AlPt2Hf2Sb (#122)
functional: r2SCAN+D3(BJ)
conduction-band effective mass: 0.74 m₀

InRhF6 (C2/m), sheet, 1 layer
functional: rVV10
conduction-band effective mass: 1.58 m₀

Zr3TiNi4Ge4 (P-43m)
functional: DFT (PBEsol)
conduction-band effective mass: 0.71 m₀

KAuTe2 (P4/mbm)
functional: r2SCAN meta-GGA
conduction-band effective mass: 0.59 m₀

Ca3SbBr3 (#221)
functional: DFT-LDA
conduction-band effective mass: 0.40 m₀

Sn3ZrS8 (#8)
functional: r2SCAN+D3(BJ)
conduction-band effective mass: 0.51 m₀

La2RbCsO4 (#187)
functional: r2SCAN+D4
conduction-band effective mass: 0.64 m₀

Zn2KRbP2 (#164)
functional: r2SCAN meta-GGA
remark: doubtful
conduction-band effective mass: 0.18 m₀

CsRbSr2Sb2 (P4mm)
functional: HSE06 hybrid DFT
conduction-band effective mass: 0.23 m₀

TlCsSe2 (#140)
functional: r2SCAN meta-GGA
conduction-band effective mass: 0.40 m₀

Pb4Na2Rb2Sb3As (#8)
functional: r2SCAN meta-GGA
remark: doubtful
conduction-band effective mass: 0.25 m₀

Na3YCl6 (R-3)
functional: r2SCAN meta-GGA
remark: doubtful
conduction-band effective mass: 3.05 m₀

SnHf3S8 (#10), two-dimensional (2D) nanosheet, 1 layer
functional: DFT-LDA
conduction-band effective mass: 0.29 m₀

CaCs2Cl2I2 (#139)
functional: DFT-LDA
conduction-band effective mass: 0.33 m₀

Al2In2CaSrTe4Se4 (#3)
functional: DFT (PBEsol)
conduction-band effective mass: 0.21 m₀

Cs2NaMnH6 (P-3m1)
functional: HSE06 hybrid DFT
remark: doubtful
conduction-band effective mass: 1.21 m₀

ZnPdLi2O4 (#10)
functional: DFT-LDA
conduction-band effective mass: 1.41 m₀

Tl2PdCl6 (#225)
functional: DFT-LDA
conduction-band effective mass: 0.66 m₀

Sn2Zr2S7Se (#6)
functional: r2SCAN+D3(BJ)
remark: doubtful: the gap is so narrow that the bands may be inverted
conduction-band effective mass: 0.52 m₀

Sr2SbSnP (#11)
functional: optB88-vdW
conduction-band effective mass: 0.18 m₀

Ba2SrMg3O6 (C2)
functional: r2SCAN meta-GGA
conduction-band effective mass: 0.44 m₀

HgCd2SSe2 (#156)
functional: TASK
conduction-band effective mass: 0.11 m₀

La2ZnPtO6 (P21/c)
functional: HISS
remark: doubtful
conduction-band effective mass: 1.01 m₀

CaRbCO3F (#187)
functional: GAM
conduction-band effective mass: 0.58 m₀

NbBa2Li3N4 (#15)
functional: LAK
remark: doubtful
conduction-band effective mass: 1.04 m₀

Ga2SSe2 (Cm)
functional: r2SCAN meta-GGA
conduction-band effective mass: 0.20 m₀

TaGaO4 (#109)
functional: DFT (PBEsol)
conduction-band effective mass: 0.83 m₀

CuKSiC (#99)
functional: r2SCAN meta-GGA
conduction-band effective mass: 0.37 m₀

Y2Sc6AlGaN10 (C2)
functional: r2SCAN meta-GGA
conduction-band effective mass: 0.32 m₀

Ga2MgTe4 (#166)
functional: r2SCAN+D3(BJ)
conduction-band effective mass: 0.10 m₀

Li2KCs3Sb2 (#6)
functional: PBEsol+D3
conduction-band effective mass: 0.17 m₀

AgLaCaTe3 (#11)
functional: r2SCAN meta-GGA
conduction-band effective mass: 0.42 m₀